3-hexyne adsorbed on bare Mo(110) (coverage 0.89 per nm², intact) was studied in vdW-DF2, where its shortest adsorbate–surface C–Mo distance equals 2.23 Å.